Simulation summary

One impact of a neutral 15 eV Ar atom on monoclinic-phase HfO2(-111) without adsorbates (incident along the normal, on a line that passes 0.80 Å from O 1.2 Å below the top and 1.59 Å from Hf 1.2 Å below the top, slab at 0 K) was studied in r²SCAN molecular dynamics (remark: the total energy wasn't well conserved; one trajectory, not a mean), where its final KE of the retained atoms (t = 255 fs) equals 4.82 eV, its net potential energy gained by the end of the 255 fs simulation equals 5.42 eV and its energy dissipated by the damping representing the surrounding solid by the end of the 255 fs run equals 2.26 eV.
Within harmonic transition-state theory on RPBE//rev-vdW-DF2, Si2H6* → 2 SiH3* on O-precovered Mo(110) (8.0 O/nm²) (A = 1.12 nm²) (remark: the layer rearranges into a higher form than its reference, and a lower one may exist) is found to have a log10 of the probability of reaction per impinging gas molecule at 300 °C, provided the layer does not block it of -0.6.
Within r²SCAN with HSE06 band edges, interstitial P in HfZrO4 (Cmmm) (remark: a lower state may be missing; a charge may not be stable; the host's gap may be too narrow; the carriers probably lie mostly on the host's atoms) is found to have a (-3/-4) charge transition level above the VBM of 4.62 eV, a (-3/-4) charge transition level below the CBM of 0.68 eV, a (-4/-5) charge transition level above the VBM of 4.76 eV and a (-4/-5) charge transition level below the CBM of 0.54 eV.
Si-doped t-HfO2 (P42/nmc, 6.25% Si on cation sites) (+3% biaxial strain relative to the polar phase's (111) plane, lowest-energy orientation for this phase, one Hf30Si2O64 SQS cell) was studied in r²SCAN (remark: not checked against measurements; the tetragonal cell is distorted, and is tetragonal only on average), where its average ion-clamped dielectric constant ε∞ equals 4.57.
one Cu atom on free-standing pristine graphene, at 4% biaxial tension (where it lands) was studied in r²SCAN+rVV10, where its QB(Cu) equals 0.17 e, its Hirshfeld spin population of Cu, N↑ − N↓ equals 0.72 Bohr magnetons, its net spin magnetization equals 1 Bohr magnetons and its minimum Cu–C separation equals 2.11 angstrom.
the gas-phase reaction Hf(CH2Ph)Cl3 → HfCl3 + CH2Ph was studied in a collision-limit estimate on ωB97M-V//PBE0-D3(BJ) (remark: not checked against measurements), where its log10 k∞ (s⁻¹), upper bound, 200 °C equals -12.3, its log10 k∞ (s⁻¹), upper bound, 300 °C equals -6.8 and its log10 k∞ (s⁻¹), upper bound, 400 °C equals -2.9.
Within PBE0-D3(BJ), gaseous TiMe4 is found to have a Ti-C bond length (central atom to ligand) of 2.063 angstrom, an IAO net atomic charge on the central titanium atom of 1.45 e and a QTAIM charge on the central Ti of 1.96 e.
Within HISS, the oxygen vacancy (V_{O}) in sinoite (Si2N2O) (M_tot = 0 μ_B at q = +2, M_tot = 1 μ_B at q = +1) (remark: one charge is never the lowest (negative U); such values missed their lab check) is found to have a full width at half maximum of the emission band at 0 K for electron capture at charge +2 of 0.69 eV.
W on Ga's site with added H near the interface of amorphous Al2O3 on amorphous InGa3Zn2O8 (0.6 Å into the amorphous InGa3Zn2O8 from interface 1) was studied in HSE06 (remark: one site in one model), where its total spin magnetization in charge state +1 equals 1 Bohr magnetons and its max. Hirshfeld spin per atom (W, q = +1) equals 0.81 Bohr magnetons.
Within TASK, oxygen vacancy near the a-HfO2/a-InGaZnO4 interface (a-HfO2 side, 0.8 Å from interface 1, local coordination 1 Ga + 2 Hf + 1 Zn) (remark: one site in one model; shallow levels aren't counted; a nearby site is lower; a lower state of another sort isn't counted; includes a wider rearrangement of the stack; a lower structure may be missing) is found to have a stable charge q between the valence and conduction band edges of a-InGaZnO4 of 2 e.
a single Ru adatom on Ru(0001) with Pd in a quarter of its top layer was studied in r²SCAN+rVV10 (remark: not checked against measurements; the added element's arrangement is assumed), where its hopping barrier along the easiest diffusion direction equals 1.248 eV.
Within DD-r²SCAN, indium-site vanadium in bixbyite In2O3 (Ia-3) (In site, CN = 6 (O), d_avg = 2.19 Å, M = 1 μB (q = +1), 2 μB (q = 0)) (remark: such values missed their lab check) is found to have a vertical photoionization energy for electron emission from charge state 0 of 2.12 eV.
Within CCSD(T)//PBE0-D3(BJ), the gas-phase reaction TiCl3(SMe) → TiCl3 + SMe (remark: not checked against measurements) is found to have a BDE at 298 K of 267.0 kJ/mol.
a zero-bias MIM junction of FE Hf0.5Zr0.5O2(001) (Pca2_1) with W(110) on both sides (6 cation layers thick, ordered alloy, bcc W strained to match the film, abrupt interfaces, single domain, polarization referenced to cubic fluorite) was studied in r²SCAN+rVV10 (remark: not checked against measurements; the film is so thin that its interfaces distort its middle), where its fraction of the bulk out-of-plane polarization retained at the center of the film equals 108 %.
The reaction Si3H8(g) + H* → SiH3* + Si2H6(g) (exchange with a surface group; the molecule's Si atom gives one of its own H atoms to the leaving group, and takes the surface's) at a surface Ge atom next to Si on H-covered Si(001)-2×1 (2.36 nm² cell) was studied in transition-state theory on HSE06-D3(BJ)//r²SCAN+rVV10 (remark: not checked against measurements), where its base-10 logarithm of the per-site rate (s⁻¹, per free site) of barrier crossing from the gas at 1 Torr and 400 °C equals -7.6, its base-10 logarithm of the per-site rate (s⁻¹, per free site) of barrier crossing from the gas at 1 Torr and 600 °C equals -5.6, its base-10 logarithm of the per-site rate (s⁻¹, per free site) of barrier crossing from the gas at 1 Torr and 800 °C equals -4.3, its base-10 logarithm of the per-site rate (s⁻¹, per free site) of barrier crossing from the gas at 1 Torr and 1000 °C equals -3.3, its common logarithm of the rate constant in s⁻¹ for the adsorbed reactant to cross the barrier at 400 °C equals -0.1 and its common logarithm of the rate constant in s⁻¹ for the adsorbed reactant to cross the barrier at 600 °C equals 2.8.
Within TASK, oxygen vacancy near the a-Al2O3/a-InGaZnO4 interface (z = 1.2 Å into a-Al2O3 (z = 0 at interface 1), bonding neighbors: 2 Al, 1 Ga) (remark: one site in one model; a metastable level in HSE06; includes a wider rearrangement of the stack; not converged with the cell's size; the same calculation in HSE06 missed its lab check) is found to have an E(+1/0) − EV, with EV of amorphous InGaZnO4 of 1.67 eV.
Within HSE06 on r²SCAN geometries, an O atom (bonded to 1 In and 2 Ga; 3.00 Å from the defect) at interstitial H (charge -1; as H on metal; nearest metals Ga at 1.5 Å, In at 3.0 Å, In at 3.0 Å, Ga at 3.1 Å and Ga at 3.2 Å) in a-InGaO (In:Ga = 1:2) (remark: such values missed their lab check; a learned potential made the glass; usually not the lowest form at this charge) is found to have a ¹⁷O NMR quadrupolar coupling parameter C_Q of 5.45 MHz.
PdAl (P213) was studied in RPBE + Boltzmann transport (remark: the same calculation in r2SCAN missed its lab check), where its λ_mfp at 295 K, from ρλ/ρe-ph equals 12.9 nm and its electronic mean free path at 295 K, weighted by contribution to the current equals 14.5 nm.
Within transition-state theory on HSE06-D3(BJ)//r²SCAN+rVV10, the reaction N-[C4H8O]* + Hf(OtBu)4 → N-Hf(OtBu)3* + [C4H8O]OtBu* (Hf(OtBu)4 = tetrakis(tert-butoxo)hafnium) at a full inhibitor layer of butanal (bound by butanal → C4H8O*; 0.9 per nm²) on amorphous Si3N4, surface groups: 4.3 NH2/nm² + 4.3 NH/nm² (at a gas pressure of 10 Pa, in a 1.16 nm² simulation cell) (remark: not checked against measurements; a higher saddle may lie on the way; an unconfirmed saddle; crowded by its periodic images; its edge-sharing tetrahedra may be unusually reactive; one patch of a glass that a learned potential made; the product can fall back, so it assumes a further step that takes 1 s; the slab has a lower form; with estimated vibrations) is found to have a log10(r_net / s⁻¹) per site at 150 °C, competing reactions neglected of -25.0, a log10(r_net / s⁻¹) per site at 250 °C, competing reactions neglected of -22.1 and a log10(r_net / s⁻¹) per site at 350 °C, competing reactions neglected of -21.7.
Within r²SCAN+rVV10, surface-fluorinated α-Al2O3(0001) having 15.3 bridge-bonded F/nm² and then taking up 1.5 HF/nm² (cell area 1.37 nm²) (remark: a rebuilt layer, which a real surface needn't reach) is found to have a pre-modification mean Bader charge, lifted surface O bonded to 2 added H of -1.73 e, a post-modification mean Bader charge, lifted surface O bonded to 2 added H of -1.27 e, a mean intact O–Al back-bond length prior to modification for a raised surface O atom that binds 2 added H of 1.919 angstrom and a mean d(O–Al) of intact back bonds after modification (lifted surface O bearing 2 added H) of 1.951 angstrom.
Within r²SCAN on r²SCAN+rVV10 geometries, a surface Si atom (bonded to 4 O, and to O of the adsorbate; 1.5 Å below the adsorbate-free surface's top heavy atom) beside intact adsorbed MeSO3H on amorphous SiO2 after drying, with 1.4 free OH/nm² and exposed, strained Si centers (at a coverage of 0.69/nm²) (remark: one small patch, and a learned potential made the glass; the surface is metastable, as it has a lower form; at best metastable, as a reacted form is lower) is found to have a Bader charge on Si in the ground state of 3.23 e and a final-state partial charge on Si from Bader analysis, including the charge of the core hole of 3.37 e.
Within harmonic transition-state theory on r²SCAN+rVV10//rev-vdW-DF2, CH2OH(a) → CH2(a) + OH(a), CoSi(100), Co/Si termination (remark: the same calculation in rev-vdW-DF2 missed its lab check on barriers; the slab's lower magnetic state isn't used) is found to have a log₁₀ of the forward rate constant kf (s⁻¹) at 200 °C of 11.7, a log₁₀ of the forward rate constant kf (s⁻¹) at 300 °C of 12.0 and a log₁₀ of the forward rate constant kf (s⁻¹) at 400 °C of 12.2.
the gas-phase reaction Hf(MeCp)2(CH3)2 + cyclo[CH2SiH2CH2SiH2] → Hf(CH2SiH2CH2SiH2CH3)(MeCp)2(CH3) (second reactant: a molecular model of a carbosilane ring of two Si; surface modeled: a low-k organosilicate) was studied in r²SCAN-D4//ωB97X-D3(BJ) (remark: not checked against measurements; another of the model's groups binds in the highest saddle, which may lie too low), where its activation enthalpy at 298 K relative to the separated reactants on the singlet surface equals 156.2 kJ/mol.
Within r²SCAN+rVV10//rev-vdW-DF2, the reaction chain-C6* → CCCCC* + C* on Ru/Si-terminated CsCl-type RuSi(110) (chain-C6: a chain of bare carbon atoms) (remark: the same calculation in rev-vdW-DF2 missed its lab check; the surface itself rearranges; a much lower path may exist) is found to have an activation energy (Ea) relative to the adsorbed reactant state of 2.15 eV.
the bond scission of adsorbed HCHO that gives HCO* and H* on tungsten (110) was studied in rev-vdW-DF2 (remark: not checked against measurements), where its ΔE_rxn (species adsorbed separately) equals -0.59 eV.
Hf_Mo defect 2.4 Å beneath the Si-terminated hexagonal MoSi2(10-11) surface was studied in r²SCAN+rVV10 on rescaled rev-vdW-DF2 geometries (remark: the same calculation in rev-vdW-DF2 missed its lab check on pure metals), where its E_sub (Hf replacing Mo, solid Hf and Mo as references) equals 0.46 eV and its ΔE_seg (this site minus the equivalent site at 4.6 Å depth) equals 0.17 eV.
the gas-phase dissociative electron attachment e⁻ + TiMeF3 → TiMeF2 + F⁻ was studied in PBE0-D3(BJ)//ωB97X-D3(BJ) (remark: not checked against measurements), where its thermochemical threshold at 0 K equals 2.68 eV.
wurtzite AlN with Mg on 8.33% of the cation sites and Zr on 8.33% of the cation sites ((0001) film at 0% biaxial strain, one quasi-random Al40Mg4Zr4N48 cell) was studied in r²SCAN (remark: the same calculation in r2SCAN+rVV10 missed its lab check), where its ε∞ perpendicular to c equals 4.56 and its optical dielectric constant along the c-axis equals 4.79.
Within r²SCAN+rVV10, a top Zr atom (originally bonded to 6 F) carrying 1 NH2 (the surface has 1 F fewer) on (100)-oriented β-ZrF4 surface (cell area 1.54 nm²) is found to have a Bader net atomic charge (NAC) of Zr of 2.84 e, an overall QTAIM (Bader) charge of the ligands of -0.56 e, an outward displacement of the Zr atom of 0.01 angstrom, a minimum Zr-surface bond length of 2.02 angstrom and a number of surface atoms still bonded to the Zr atom of 4.
Within r²SCAN on r²SCAN+rVV10 geometries, an N atom (bonded to 2 Si and 2 Ni of the surface) of reacted NO (split into N (on Ni and Si) and O (on Si)) on bare Pnma-NiSi(010) (shortest cell edge along b) (at a coverage of 0.89/nm²) (remark: the thin slab distorts; the surface is metastable, as it has a lower form; other products may be lower) is found to have a Bader charge on N in the ground state of -1.94 e, a final-state partial charge on N from Bader analysis, including the charge of the core hole of -1.60 e and a gain in QTAIM electron population of the adsorbate due to the core hole (exaggerates the charge transfer) of 0.67.
Within PBEsol ΔSCF on r²SCAN geometries, titanium-site hafnium (Hf_{Ti}) in tetragonal SrTiO3 (I4/mcm) (charge 0, atom: Sr with 12 O at 2.63 to 2.95 Å, 3.4 Å from the defect) (remark: such values missed their lab check, which had only other elements) is found to have a Sr 3d core-level shift relative to the perfect crystal of 0.04 eV.
Within r²SCAN+rVV10, the etch step *AlF2 + *F → AlF3(g) (the Al is an adatom, and takes F from the terrace) on NiAl(110) with a terrace F coverage of 9.7 nm⁻² (cell area 0.92 nm²) (remark: other bonds change too) is found to have a r(Al-F) at the TS, bond formed of 2.84 angstrom, an Al-F separation at the saddle point (bond broken in the reaction) of 1.71 angstrom, a Ni-F separation at the saddle point (bond broken in the reaction) of 2.71 angstrom and a lower bound on the barrier's imaginary frequency along the reaction coordinate at the transition state of 71 cm^-1.